{"compound": "C₁₀H₁₀F₆N₂O₄", "space_group": "P2₁/c", "method": "r2SCAN+rVV10", "formation energy per atom [eV/atom]": -0.8}
{"compound": "Rb₃PrEr₂S₆", "space_group": "C2/m", "method": "r2SCAN+rVV10", "formation energy per atom [eV/atom]": -2.2}
{"compound": "HfZn2Al3", "space_group": "Cmmm", "method": "r2SCAN meta-GGA", "formation energy per atom [eV/atom]": -0.2}
{"compound": "C₆H₆ClN₃", "space_group": "P2₁/c", "method": "r2SCAN+rVV10", "formation energy per atom [eV/atom]": -0.1}